Relaxed structures from a DFT study of S on C's site at the 30° Shockley partial in C (Fd-3m)

They can include metastable forms and reference structures, such as a clean host or a free molecule. Learned potentials proposed many of the starting structures, and made any amorphous part.

The defect in the dipole's cell (C575S, charge -1, net moment 1 μB), relaxed in r2SCAN:
576
Lattice="13.4648 -12.3769 0.6472 12.7765 12.3769 -0.4994 0 0 10.0687" pbc="T T T"
C 7.865 5.913 -0.172
C 10.814 3.851 -0.054
C 16.62 4.383 -0.08
C 16.611 5.913 -0.086
C 9.339 6.427 -0.096
C 18.056 6.43 -0.128
C 9.36 7.98 -0.066
C 9.402 1.782 -0.025
C 13.771 1.801 0.004
C 10.847 2.309 -0.019
C 15.207 2.322 -0.02
C 15.179 3.861 -0.048
C 12.268 4.367 -0.043
C 12.261 5.908 -0.047
C 13.715 6.421 -0.044
C 13.727 7.96 -0.025
C 10.839 8.486 -0.02
C 15.176 8.47 -0.037
C 10.904 10.031 0.045
C 15.202 10.009 0.001
C 8.115 -0.293 0.132
C 9.506 0.237 0.073
C 12.357 10.544 0.055
C 8.141 -1.855 0.205
C 6.737 -3.944 0.312
C 6.736 -2.457 0.304
C 5.282 -4.431 0.376
C 19.861 -4.011 0.402
C 3.857 -1.861 0.473
C 3.888 -0.282 0.565
C 2.508 0.25 0.631
C 2.631 1.814 0.746
C 21.646 -1.735 0.766
C 25.892 -0.263 0.779
C 24.474 0.268 0.82
C 4.13 2.316 0.806
C 21.592 -0.204 0.936
C 4.161 3.861 0.863
C 21.673 2.388 1.001
C 21.683 3.91 1.012
C 5.645 4.356 0.978
C 20.239 1.896 1.117
C 8.61 3.84 1.142
C 18.788 4.408 1.108
C 18.783 5.928 1.106
C 7.138 6.428 1.06
C 6.027 -0.438 1.203
C 7.183 1.744 1.155
C 15.945 1.812 1.238
C 8.639 2.294 1.188
C 17.373 2.342 1.192
C 13.003 3.854 1.224
C 17.35 3.877 1.165
C 10.073 4.363 1.184
C 14.449 4.37 1.213
C 10.069 5.91 1.179
C 14.44 5.907 1.208
C 11.534 6.422 1.21
C 15.887 6.422 1.187
C 11.553 7.966 1.236
C 15.894 7.953 1.199
C 13.014 8.478 1.249
C 14.57 -0.255 1.319
C 18.885 -0.178 1.304
C 11.654 0.251 1.327
C 16 0.269 1.288
C 11.591 1.795 1.264
C 13.034 2.313 1.254
C 13.057 10.022 1.298
C 14.506 10.536 1.292
C 11.754 -10.54 1.396
C 13.209 -10.027 1.393
C 13.241 -8.485 1.432
C 14.702 -7.975 1.446
C 11.785 -4.377 1.446
C 13.23 -3.86 1.432
C 13.192 -2.318 1.397
C 17.599 -2.297 1.429
C 10.284 -1.817 1.413
C 14.631 -1.799 1.382
C 10.224 -0.273 1.357
C 7.347 0.202 1.351
C 10.351 -7.96 1.474
C 10.353 -6.429 1.48
C 14.712 -6.43 1.461
C 11.799 -5.914 1.458
C 16.176 -5.92 1.488
C 16.168 -4.369 1.47
C 8.885 -3.884 1.494
C 17.638 -3.847 1.504
C 8.859 -2.347 1.462
C 19.033 -1.697 1.487
C 20.235 0.422 1.479
C 19.121 -6.458 1.618
C 7.456 -5.939 1.56
C 7.451 -4.419 1.556
C 6.011 -1.91 1.552
C 20.605 -4.387 1.688
C 4.56 -3.918 1.66
C 4.577 -2.394 1.676
C 22.113 -3.874 1.83
C 4.74 0.213 1.797
C 22.232 -2.324 1.949
C 1.791 -0.271 1.874
C 0.374 0.259 1.914
C 23.689 -1.826 1.989
C 23.769 -0.25 2.076
C 22.392 0.302 2.141
C 4.866 1.764 2.061
C 22.403 1.865 2.214
C 6.386 2.246 2.305
C 6.387 3.821 2.288
C 20.96 4.423 2.293
C 19.506 2.448 2.36
C 19.504 3.934 2.352
C 7.863 4.348 2.364
C 16.623 4.382 2.437
C 7.865 5.906 2.351
C 16.613 5.913 2.431
C 9.337 6.425 2.424
C 18.059 6.43 2.389
C 18.115 0.308 2.52
C 9.393 1.78 2.496
C 13.775 1.801 2.521
C 18.092 1.857 2.454
C 10.844 2.307 2.5
C 15.211 2.321 2.496
C 10.812 3.85 2.464
C 15.182 3.86 2.469
C 12.268 4.366 2.475
C 12.261 5.908 2.472
C 13.716 6.421 2.474
C 9.355 7.976 2.45
C 13.729 7.962 2.494
C 10.835 8.484 2.503
C 15.182 8.473 2.481
C 15.216 10.014 2.518
C 13.917 -10.55 2.639
C 12.453 -1.806 2.644
C 12.399 -0.261 2.592
C 16.725 -0.237 2.568
C 9.466 0.239 2.604
C 13.831 0.258 2.569
C 10.902 10.031 2.572
C 12.355 10.544 2.585
C 11.056 -10.008 2.683
C 15.388 -10.035 2.66
C 11.074 -8.473 2.713
C 15.425 -8.492 2.706
C 12.523 -7.965 2.701
C 12.528 -6.426 2.713
C 13.981 -5.914 2.713
C 9.616 -4.389 2.74
C 13.968 -4.373 2.7
C 11.053 -3.866 2.705
C 15.423 -3.856 2.706
C 11.02 -2.326 2.672
C 15.384 -2.313 2.66
C 8.118 -1.837 2.726
C 16.833 -1.786 2.654
C 8.024 -0.302 2.66
C 16.9 -7.988 2.753
C 8.184 -6.439 2.795
C 16.912 -6.435 2.767
C 9.627 -5.92 2.752
C 18.385 -5.924 2.833
C 18.385 -4.357 2.808
C 6.718 -3.901 2.834
C 6.702 -2.356 2.825
C 19.883 -2.261 2.839
C 5.28 -4.422 2.894
C 19.866 -3.831 2.879
C 3.892 -1.86 2.989
C 21.441 -1.775 3.145
C 3.994 -0.302 3.07
C 2.556 0.246 3.131
C 20.277 0.429 3.175
C 25.884 -0.262 3.312
C 21.599 -0.217 3.345
C 2.643 1.811 3.258
C 4.136 2.309 3.319
C 24.467 0.27 3.351
C 4.165 3.861 3.377
C 20.258 1.901 3.54
C 21.681 2.398 3.5
C 21.687 3.915 3.525
C 5.646 4.358 3.492
C 18.787 4.412 3.635
C 18.783 5.93 3.63
C 7.124 6.446 3.564
C 18.964 -0.2 3.744
C 7.161 1.736 3.683
C 8.632 2.287 3.708
C 17.371 2.347 3.715
C 8.605 3.836 3.661
C 13.003 3.854 3.74
C 17.349 3.881 3.689
C 10.071 4.361 3.702
C 14.449 4.371 3.729
C 10.066 5.91 3.697
C 14.44 5.907 3.725
C 11.532 6.422 3.729
C 15.886 6.422 3.704
C 15.892 7.952 3.718
C 14.567 -0.255 3.842
C 11.656 0.251 3.835
C 15.995 0.267 3.813
C 11.592 1.795 3.778
C 15.943 1.813 3.759
C 13.034 2.314 3.769
C 11.548 7.965 3.754
C 13.012 8.478 3.767
C 13.056 10.022 3.814
C 14.508 10.536 3.808
C 11.754 -10.539 3.919
C 13.209 -10.026 3.915
C 13.229 -3.86 3.948
C 13.191 -2.318 3.911
C 10.284 -1.817 3.924
C 14.632 -1.8 3.897
C 10.23 -0.272 3.863
C 7.27 0.2 3.936
C 13.24 -8.484 3.951
C 10.353 -7.957 3.99
C 14.702 -7.973 3.964
C 10.354 -6.427 3.998
C 14.712 -6.429 3.978
C 11.799 -5.913 3.976
C 16.176 -5.917 4.005
C 11.785 -4.376 3.963
C 16.166 -4.368 3.987
C 8.885 -3.885 4.005
C 17.633 -3.844 4.022
C 8.86 -2.347 3.973
C 17.602 -2.292 3.958
C 19.082 -1.741 3.981
C 19.119 -6.45 4.132
C 7.456 -5.938 4.069
C 7.451 -4.419 4.063
C 20.597 -4.36 4.203
C 4.557 -3.921 4.183
C 4.567 -2.401 4.213
C 5.986 -1.907 4.163
C 22.083 -3.866 4.34
C 22.118 -2.313 4.42
C 1.802 -0.272 4.382
C 4.661 0.219 4.381
C 0.383 0.259 4.421
C 23.619 -1.815 4.478
C 5.971 -0.435 4.527
C 23.701 -0.25 4.598
C 4.845 1.775 4.59
C 22.257 0.296 4.656
C 22.356 1.854 4.728
C 6.378 2.259 4.824
C 6.382 3.827 4.805
C 20.961 4.414 4.81
C 19.536 2.35 4.872
C 19.521 3.894 4.865
C 7.858 4.355 4.877
C 7.856 5.921 4.862
C 16.611 5.915 4.947
C 9.329 6.432 4.937
C 18.056 6.431 4.906
C 18.205 0.301 5.016
C 9.401 1.78 5.01
C 13.769 1.801 5.036
C 18.113 1.836 4.958
C 10.847 2.309 5.016
C 15.205 2.323 5.011
C 10.814 3.851 4.98
C 15.178 3.862 4.985
C 12.268 4.367 4.992
C 16.618 4.387 4.953
C 12.26 5.908 4.988
C 13.715 6.42 4.991
C 9.34 7.986 4.966
C 13.726 7.96 5.01
C 10.82 8.487 5.013
C 15.176 8.47 4.998
C 15.203 10.009 5.037
C 12.389 -0.262 5.108
C 16.756 -0.241 5.069
C 9.506 0.236 5.108
C 13.82 0.258 5.084
C 10.861 10.031 5.073
C 12.339 10.546 5.088
C 13.921 -10.55 5.154
C 11.038 -10.02 5.201
C 15.391 -10.037 5.175
C 11.065 -8.479 5.231
C 15.425 -8.493 5.222
C 12.518 -7.969 5.219
C 12.525 -6.429 5.23
C 13.979 -5.916 5.23
C 13.964 -4.374 5.215
C 11.05 -3.866 5.222
C 15.416 -3.857 5.22
C 11.015 -2.326 5.187
C 15.373 -2.312 5.17
C 8.141 -1.855 5.239
C 12.446 -1.806 5.159
C 16.823 -1.787 5.166
C 8.115 -0.294 5.167
C 16.899 -7.99 5.269
C 8.181 -6.438 5.312
C 16.909 -6.436 5.284
C 9.625 -5.92 5.269
C 9.612 -4.388 5.257
C 18.373 -4.358 5.327
C 6.737 -3.943 5.347
C 6.736 -2.457 5.338
C 18.38 -5.923 5.35
C 5.282 -4.43 5.41
C 19.849 -3.825 5.402
C 19.838 -2.247 5.364
C 3.858 -1.861 5.509
C 3.889 -0.282 5.6
C 21.372 -1.769 5.675
C 2.509 0.251 5.666
C 25.883 -0.263 5.814
C 2.631 1.815 5.781
C 4.13 2.317 5.84
C 21.504 -0.221 5.927
C 24.461 0.265 5.854
C 4.16 3.863 5.897
C 21.666 2.385 6.034
C 21.681 3.909 6.046
C 5.643 4.359 6.01
C 20.226 1.902 6.146
C 18.786 4.412 6.141
C 18.783 5.93 6.14
C 7.118 6.448 6.081
C 6.028 -0.438 6.238
C 7.183 1.744 6.189
C 8.639 2.293 6.221
C 17.366 2.353 6.218
C 8.608 3.84 6.174
C 17.346 3.883 6.195
C 10.071 4.365 6.217
C 14.449 4.371 6.247
C 10.064 5.914 6.212
C 14.44 5.908 6.242
C 11.53 6.424 6.243
C 15.887 6.422 6.221
C 15.894 7.954 6.234
C 14.56 -0.254 6.345
C 18.871 -0.196 6.316
C 15.988 0.272 6.314
C 11.59 1.795 6.297
C 15.938 1.816 6.266
C 13.033 2.314 6.287
C 13.002 3.854 6.258
C 11.544 7.968 6.267
C 13.008 8.479 6.28
C 13.048 10.023 6.326
C 14.502 10.537 6.323
C 11.749 -10.544 6.431
C 13.207 -10.029 6.428
C 13.182 -2.318 6.423
C 10.283 -1.817 6.447
C 14.613 -1.8 6.405
C 10.223 -0.273 6.39
C 7.347 0.202 6.385
C 11.652 0.251 6.361
C 13.238 -8.486 6.467
C 10.349 -7.962 6.508
C 14.7 -7.976 6.48
C 10.351 -6.43 6.515
C 14.708 -6.432 6.494
C 11.797 -5.915 6.492
C 16.17 -5.921 6.522
C 11.782 -4.378 6.479
C 16.154 -4.373 6.503
C 8.885 -3.884 6.529
C 13.224 -3.861 6.464
C 17.61 -3.848 6.535
C 8.859 -2.347 6.496
C 17.552 -2.297 6.46
C 19.009 -1.748 6.484
C 20.205 0.429 6.498
C 7.456 -5.938 6.594
C 7.451 -4.418 6.59
C 6.012 -1.911 6.587
C 19.114 -6.451 6.65
C 20.583 -4.357 6.727
C 4.561 -3.918 6.695
C 4.578 -2.394 6.711
C 4.741 0.213 6.832
C 22.071 -3.863 6.864
C 1.789 -0.271 6.907
C 0.37 0.258 6.946
C 22.096 -2.322 6.951
C 23.615 -1.821 6.99
C 23.737 -0.257 7.099
C 4.866 1.765 7.095
C 22.349 0.271 7.164
C 22.385 1.849 7.242
C 6.386 2.247 7.338
C 6.385 3.822 7.319
C 20.957 4.421 7.327
C 19.497 2.449 7.39
C 19.5 3.935 7.386
C 7.861 4.351 7.389
C 7.86 5.91 7.374
C 18.058 6.43 7.423
C 18.081 0.327 7.517
C 9.393 1.781 7.529
C 18.076 1.866 7.467
C 10.844 2.307 7.534
C 15.208 2.323 7.529
C 10.812 3.851 7.497
C 15.18 3.861 7.503
C 12.267 4.367 7.509
C 16.621 4.383 7.471
C 12.259 5.909 7.504
C 16.612 5.914 7.465
C 9.331 6.431 7.453
C 13.715 6.422 7.507
C 9.344 7.987 7.486
C 13.727 7.962 7.525
C 10.825 8.488 7.529
C 15.18 8.473 7.513
C 15.214 10.014 7.55
C 12.397 -0.261 7.626
C 16.693 -0.231 7.586
C 9.466 0.239 7.639
C 13.827 0.259 7.602
C 13.772 1.802 7.554
C 10.88 10.032 7.584
C 12.343 10.544 7.6
C 13.914 -10.551 7.672
C 11.046 -10.018 7.715
C 15.386 -10.037 7.693
C 11.068 -8.479 7.747
C 15.422 -8.494 7.74
C 12.518 -7.969 7.735
C 12.524 -6.43 7.746
C 13.976 -5.918 7.747
C 13.96 -4.376 7.733
C 11.052 -3.867 7.74
C 15.406 -3.859 7.736
C 11.019 -2.326 7.706
C 15.342 -2.313 7.676
C 12.45 -1.805 7.677
C 16.756 -1.79 7.664
C 8.024 -0.302 7.695
C 16.896 -7.99 7.787
C 8.182 -6.44 7.829
C 16.904 -6.44 7.801
C 9.626 -5.921 7.786
C 9.615 -4.389 7.775
C 18.359 -4.366 7.843
C 19.711 -2.255 7.804
C 8.118 -1.837 7.761
C 18.372 -5.927 7.867
C 5.28 -4.422 7.928
C 6.718 -3.901 7.868
C 19.814 -3.821 7.916
C 6.703 -2.356 7.859
C 3.891 -1.86 8.022
C 3.993 -0.302 8.103
C 2.555 0.245 8.164
C 20.244 0.412 8.191
C 21.404 -1.764 8.256
C 25.876 -0.263 8.338
C 2.641 1.809 8.292
C 21.563 -0.23 8.396
C 24.455 0.267 8.379
C 4.135 2.308 8.352
C 4.163 3.858 8.411
C 21.671 2.387 8.531
C 5.644 4.356 8.525
C 20.243 1.888 8.569
C 21.682 3.909 8.557
C 7.131 6.436 8.584
C 18.877 -0.178 8.709
C 7.161 1.737 8.716
C 8.632 2.288 8.741
C 17.367 2.347 8.746
C 8.605 3.838 8.692
C 17.347 3.88 8.722
C 10.071 4.363 8.734
C 18.787 4.409 8.67
C 10.066 5.911 8.729
C 18.783 5.929 8.665
C 15.886 6.421 8.738
C 18.824 -1.691 8.822
C 15.985 0.271 8.845
C 11.592 1.795 8.813
C 15.939 1.815 8.793
C 13.034 2.314 8.804
C 13.003 3.854 8.775
C 14.449 4.37 8.764
C 14.439 5.907 8.759
C 11.532 6.423 8.76
C 11.55 7.967 8.784
C 15.891 7.951 8.752
C 13.012 8.478 8.796
C 13.053 10.022 8.84
C 14.506 10.536 8.836
C 11.748 -10.543 8.95
C 13.205 -10.028 8.947
C 13.186 -2.318 8.948
C 17.494 -2.29 8.94
C 14.62 -1.799 8.931
C 10.231 -0.271 8.898
C 14.56 -0.254 8.876
C 11.657 0.251 8.87
C 13.237 -8.486 8.985
C 10.35 -7.962 9.024
C 14.699 -7.976 8.998
C 10.352 -6.43 9.032
C 14.707 -6.432 9.012
C 11.798 -5.915 9.01
C 16.168 -5.922 9.04
C 11.784 -4.377 8.998
C 16.155 -4.374 9.022
C 8.886 -3.885 9.04
C 13.226 -3.861 8.984
C 17.609 -3.846 9.049
C 8.861 -2.347 9.008
C 10.286 -1.817 8.959
C 7.27 0.201 8.97
C 7.456 -5.939 9.104
C 7.451 -4.42 9.098
C 19.116 -6.455 9.163
C 20.597 -4.38 9.248
C 4.556 -3.921 9.217
C 4.566 -2.401 9.246
C 5.985 -1.907 9.197
C 22.098 -3.861 9.392
C 1.801 -0.272 9.412
C 4.66 0.219 9.415
C 22.213 -2.305 9.493
C 23.663 -1.817 9.509
C 0.382 0.257 9.452
C 5.971 -0.435 9.56
C 23.71 -0.248 9.628
C 4.844 1.774 9.624
C 22.265 0.302 9.697
C 22.358 1.854 9.76
C 6.383 3.827 9.839
C 20.961 4.411 9.844
C 6.379 2.259 9.859
C 19.536 2.338 9.907
C 19.522 3.888 9.9
C 7.862 4.354 9.91
C 18.192 0.302 10.041
C 18.111 1.832 9.993
S 19.996 -1.95 10.142
C 12.392 -0.262 10.146
C 16.749 -0.24 10.105
C 13.823 0.257 10.123
C 13.919 -10.552 10.186
C 11.037 -10.02 10.234
C 15.389 -10.039 10.208
C 11.017 -2.326 10.224
C 15.37 -2.311 10.213
C 12.45 -1.806 10.197
C 16.807 -1.783 10.196
C 11.066 -8.48 10.265
C 15.424 -8.497 10.255
C 12.518 -7.969 10.253
C 16.895 -7.995 10.303
C 8.181 -6.44 10.346
C 12.525 -6.429 10.264
C 16.904 -6.447 10.317
C 9.625 -5.921 10.304
C 13.979 -5.916 10.265
C 9.613 -4.388 10.292
C 13.966 -4.374 10.252
C 11.051 -3.866 10.258
C 15.418 -3.857 10.259
C 18.369 -5.939 10.382
C 18.386 -4.382 10.369
